First-principles data

Zr2CAl MAX phase [P63/mmc, No. 194] by DFT-PBEsol => cell volume per atom 17.0 A^3/atom
CrTiC2 [R-3m, No. 166], hafnium at the titanium position (Hf_Ti), substitution level 1/7 by DFT-PBEsol => density of states within about 0.4 eV of the Fermi energy 0.511 states/eV per atom, degree of spin polarisation around EF 6.23 %, cell spin magnetic moment 1.316 μB, maximum local spin moment 0.429 μB
Cu3Al4 [C2/m], (100) surface, 13.0 Å film by MACE-MPA-0 (machine-learned potential) => specific surface energy 0.95 J m-2
Ga4In3As7 [Cm, No. 8], neutral gallium antisite on the indium site (Ga_In) (site 2 of 3), 42 atoms per supercell, pure elements as reference by MACE-MPA-0+D3(BJ) (machine-learned potential) => defect formation energy -0.37 eV
ordered PbS0.2Se0.8 (110) surface [I4/mmm, No. 139], thickness t = 12.1 Å by RPBE => electron affinity 3.25 eV
Zn2CdO3 [Cmc21, No. 36], neutral oxygen monovacancy (V_O) (site 2 of 3), 24-site supercell by DFT-PBEsol => calculated widest gap in the density of states around EF 0.871 eV, calculated highest occupied to lowest unoccupied eigenvalue gap 0.871 eV
InGaNAs [P3m1], (11-20) surface, 7.4 Å film by RPBE (remark: doubtful: it includes the strain energy of another functional's geometry) => specific surface energy -0.25 J m-2
AlGa2N3 [P3m1, No. 156], neutral gallium monovacancy (V_Ga) (site 4 of 4), 48-site supercell by DFT-PBEsol => average displacement of first-nearest-neighbor atoms away from the defect site 0.176 Å, maximum host-atom displacement Δr_max 0.223 Å
ordered Ge0.375Si0.625 [R3m, No. 160], neutral silicon monovacancy (V_Si) (site 5 of 5), 32-site supercell by DFT-PBE => average displacement of first-nearest-neighbor atoms away from the defect site 0.041 Å, maximum host-atom displacement Δr_max 0.455 Å
Mo4Se5Te3 [P3m1], Bi substituting for Te (site 2 of 3), 1 in 9 by PBE+D3(BJ) => unit-cell parameter a 3.346 Å, unit-cell parameter c 26.36 Å, mean distance between the dopant and its 3 nearest neighbours 2.888 Å, relative change in volume per atom -0.006 %
NbTaTiC3 (110) surface [I4mm, No. 107], thickness t = 8.8 Å by DFT-PBE => density of states within about 0.2 eV of the Fermi energy 0.247 states/eV per atom
VNbO5 [P1, No. 1], neutral oxygen monovacancy (v_O) (next to 1 Nb and 2 V), 28 atoms per supercell, pure elements as reference by revPBE (remark: doubtful: it includes the strain energy of another functional's geometry) => defect formation energy 2.23 eV